Calculated properties

* NaCaMgFeSi4O12 (C2): HSE06 computed smallest direct band-gap energy E_g,dir 4.29 eV